DFT results

[LDA] MgZn3O4 (P3m1), +1% isotropic strain within the (11-20) plane: directionally averaged hole effective mass (harmonic mean) = 0.626 m₀
[GGA-PBEsol] Al3P2N (Cmc2_1): static εr = 11.8
[GGA-PBEsol] MgCd2HgS4 (P3m1): cell volume per atom = 24.4 A^3/atom
[GGA-PBEsol] BaPbHf2O6 (Pmm2), uniaxial [001] strain of +1.6% (remark: without LO-TO splitting): highest optical phonon frequency at Γ = 747 1/cm
[GGA-PBEsol] LiAuAsCl (Pmmn) (remark: doubtful): lattice constant a = 4.757 Å, unit-cell parameter b = 4.758 Å, c-axis lattice parameter = 6.941 Å, mean distance d_avg of the 7 nearest atoms from the Au site = 2.872 Å
[PBE+rVV10L] Hg3Zn2SeTe4 (R3m), -1.5% biaxial strain in the (0001) plane: calculated energy band gap = 0.00 eV
[rev-vdW-DF2] TiCr4C5 (R-3m) (remark: doubtful: it includes the strain energy of another functional's geometry): formation energy = -0.14 eV atom⁻¹
[PBEsol0] NaMgHBr2 (Pmmm): calculated energy band gap = 5.41 eV
[SCAN] Mg3HgO4 (Cmmm), -2.25% isotropic strain within the (100) plane: calculated energy band gap = 1.39 eV
[LDA] SnGe2N4 (Imma), -2% isotropic strain within the (001) plane: electron effective mass = 0.18 m₀
[revPBE] MnFePtNi (Pmmm), +2% isotropic strain within the (100) plane (remark: not the ground state): DOS near EF (about ±0.2 eV) = 1.118 states/eV per atom, near-EF spin polarization = -1.81 %, highest spin moment of any atom = 3.031 μ_B
[GGA-PBEsol] CoNiGeSi (Pmm2): DOS near EF (about ±0.2 eV) = 0.534 states/eV per atom, average electron speed at the Fermi level = 3.086 10⁵ m/s
[SevenNet-0 (machine-learned potential)] Ta3VC4 (C2/m), C2/m order: relative energy vs. P21/m ordering = 7.164 meV/atom
[GGA-PBEsol] K2ZrWO6 (P4/mmm), -2.4% biaxial strain in (100), no Poisson relaxation: DOS near EF (about ±0.2 eV) = 0.107 states/eV per atom, E_strain = 23.00 meV/atom, average in-plane stress (tensile positive) = -11.90 GPa
[MACE-MPA-0 (machine-learned potential)] beta-nickel(II) sulfide: formation energy = -0.36 eV atom⁻¹; vs experiment: formation enthalpy = -82 kJ/mol (millerite, 298.15 K)
[GGA-PBE] Sn4Ge3Si3 (Imm2) (remark: doubtful): DOS near EF (about ±0.2 eV) = 0.079 states/eV per atom
[LDA] MoRu2Al (Fm-3m), on the lattice of MoCo2Al: single-crystal elastic constant C44 = 196.8 GPa, Poisson's ratio νH in the Hill approximation = 0.343, longitudinal wave speed cL in a polycrystal = 7.905 km s⁻¹, shear sound speed (polycrystalline) = 3.865 km s⁻¹, Debye temperature (elastic) = 565.6 K
[SevenNet-l3i5+D3(BJ) (machine-learned potential)] Li2MgSb2O7 (I4/mmm): incompressibility = 111 GPa
[PET-OMat-S (machine-learned potential)] Sm2ZnVO6 (P4/mmm): frequency of the lowest Γ-point optical mode (negative values denote imaginary frequencies) = -145.0 1/cm
[r²SCAN] Sr2ZrRuO6 (I4/m), +1.5% isotropic strain within the (001) plane: calculated energy band gap = 0.00 eV
[vdW-DF] Mg3Al2N4 (C2/c), uniaxial [001] strain of +3%: calculated energy band gap = 2.78 eV
[LDA] SiH (P-3m1), -2% isotropic strain within the (0001) plane: directionally averaged hole effective mass (harmonic mean) = 0.285 m₀, E_strain = 6.202 meV/atom, average in-plane stress (tensile positive) = -3.134 GPa
[MACE-MPA-0+D3(BJ) (machine-learned potential)] K2GeF6 (potassium hexafluorogermanate) (P-3m1), +1% strain along the [0001] axis, no transverse cell relaxation: E_strain = 0.218 meV/atom, applied uniaxial stress (σ > 0 for tension) = 0.465 GPa
[PET-MAD-S 1.6 (machine-learned potential)] In3As2Sb (I-4m2): cell volume per atom = 30.5 A^3/atom
[GGA-PBE] EuZn2CSe (P3m1): cell volume per atom = 18.3 A^3/atom
[LDA] Cu2In2SSe3 (C2): formation energy = -0.45 eV atom⁻¹
[GGA-PBE] MgZnSn2O6 (R3): directionally averaged hole effective mass (harmonic mean) = 2.152 m₀
[PET-OMat-S (machine-learned potential)] PdAg3 (Pnnm): formation energy = -0.05 eV atom⁻¹
[HSE06] Ga2O3 (R-3c), on the lattice of Sc2O3: calculated energy band gap = 2.32 eV; vs experiment: unstrained Ga2O3 (β, C2/m): band gap = 4.85 eV (approximate)
[PBE0@PBE] CdZnTe2 (Cm): calculated energy band gap = 2.29 eV
[PBE+D4] InGa2P3 (P3m1): calculated energy band gap = 0.77 eV
[GGA-PBE] cubic double perovskite Sr2AlSbO6, uniaxial [110] strain of +1.5% (remark: without LO-TO splitting): highest optical phonon frequency at Γ = 771 1/cm